TaNb2VN4 (Pmm2) was studied in PBEsol (remark: without LO-TO splitting), where its highest phonon wavenumber at q = 0 (without LO–TO splitting) equals 660 cm⁻¹.

tetragonal La3Ni2N6 (#139) was studied in PET-OMat-S (machine-learned potential) (remark: without LO-TO splitting), where its highest phonon wavenumber at q = 0 (without LO–TO splitting) equals 586 cm⁻¹.

Within PET-OMat-S+D3(BJ) (machine-learned potential), Li2ZnSiTe4 (I-4) (remark: without LO-TO splitting) is found to have a highest phonon wavenumber at q = 0 (without LO–TO splitting) of 368 cm⁻¹.

monoclinic SrH4O2Br2 (#12) was studied in PBEsol (remark: without LO-TO splitting), where its highest phonon wavenumber at q = 0 (without LO–TO splitting) equals 3424 cm⁻¹.

AuCdGa2 (Cmcm) was studied in PET-OMat-S (machine-learned potential) (remark: without LO-TO splitting), where its highest phonon wavenumber at q = 0 (without LO–TO splitting) equals 161 cm⁻¹.

hexagonal Mn3Se4 (#176) was studied in PET-OMat-S (machine-learned potential) (remark: without LO-TO splitting), where its highest phonon wavenumber at q = 0 (without LO–TO splitting) equals 212 cm⁻¹.

Within r2SCAN, Y2NOCl (P3m1) (remark: without LO-TO splitting) is found to have a highest phonon wavenumber at q = 0 (without LO–TO splitting) of 558 cm⁻¹.

monoclinic FeMn2Te4 (#12) was studied in PET-OMat-S (machine-learned potential) (remark: without LO-TO splitting), where its highest phonon wavenumber at q = 0 (without LO–TO splitting) equals 192 cm⁻¹.

Within PET-OMat-S (machine-learned potential), monoclinic Sn2CuIn2 (#12) (remark: without LO-TO splitting) is found to have a highest phonon wavenumber at q = 0 (without LO–TO splitting) of 152 cm⁻¹.

Within Stillinger-Weber (force field), rhombohedral Hg2Zn5S5Se2 (#160) (remark: without LO-TO splitting) is found to have a highest phonon wavenumber at q = 0 (without LO–TO splitting) of 452 cm⁻¹.

Within PBEsol, tetragonal UIrGa5 (#123) (+0.5% uniaxial strain along [100]) (remark: without LO-TO splitting) is found to have a highest phonon wavenumber at q = 0 (without LO–TO splitting) of 249 cm⁻¹.

weberite-type La3NbO7 (#62) was studied in r2SCAN (remark: without LO-TO splitting), where its highest phonon wavenumber at q = 0 (without LO–TO splitting) equals 821 cm⁻¹.

cubic Ni2GaS4 (#227) was studied in PBEsol (remark: without LO-TO splitting), where its highest phonon wavenumber at q = 0 (without LO–TO splitting) equals 370 cm⁻¹.

C10H10F6IN2P (C2/m) was studied in r2SCAN+D3(BJ) (remark: without LO-TO splitting), where its highest phonon wavenumber at q = 0 (without LO–TO splitting) equals 3241 cm⁻¹.

Within PET-OMAD-S (machine-learned potential), rhombohedral In2Ga5PBi6 (#160) (remark: without LO-TO splitting) is found to have a highest phonon wavenumber at q = 0 (without LO–TO splitting) of 318 cm⁻¹.

Within SevenNet-0 (machine-learned potential), SrCaPd8Sn4 (I422) (remark: without LO-TO splitting) is found to have a highest phonon wavenumber at q = 0 (without LO–TO splitting) of 187 cm⁻¹.